Computed values

With PBEsol, we obtain for an atomic N adsorbate on the (111)-oriented surface of copper (Cu) in Fm-3m (one nitrogen atom per 7.6 Å of close-packed B ledge (triangular microfacet), attached to 1 Cu at the ledge's edge, 1 in the terrace and 2 at the ledge's foot, on an unreconstructed (332) vicinal face with 11.7 Å terraces) (remark: converged only to about 0.04 eV) a change in the work function from the clean surface's of 0.14 eV.
Calculations on an atomic Cl adsorbate on the (0001)-oriented surface of ruthenium (Ru) in P63/mmc (fcc-hollow adsorption of Cl at the close-packed B ledge (triangular riser), binding to 2 Ru in the edge row and 1 in the terrace, line density 1/(8.1 Å), unreconstructed (01-19) vicinal face, terraces of mean width 10.5 Å bounded alternately by A and B ledges) with PBEsol (remark: converged only to about 0.04 eV) yield a change in the work function from the clean surface's of -0.02 eV.
With PBEsol, we obtain for the Ag impurity on the (111) surface of nickel (Ni) in Fm-3m (Ag_ad bound to the close-packed B-step with a triangular microfacet, one adatom per 7.3 Å step length, non-reconstructed (332) vicinal slab, 11.3 Å terraces) (remark: converged only to about 0.04 eV) a change in the work function from the clean surface's of -0.18 eV.
Calculations on an atomic F adsorbate on the (110)-oriented surface of molybdenum (Mo) in Im-3m (F adsorbed at the step and coordinated to 2 Mo in the edge row, on unreconstructed stepped (5 4 -1) with 11.5 Å terraces and steps parallel to [1-11], one F every 8.1 Å along the step) with PBEsol (remark: converged only to about 0.04 eV) yield a change in the work function from the clean surface's of 0.19 eV.